First-principles data

Formula, Case, Functional, Remark, Energy relative to the fcc structure [meV/atom]
dhcp Ag, initial space group P63/mmc, DFT-LDA, doubtful: it includes the strain energy of another functional's geometry, 2.70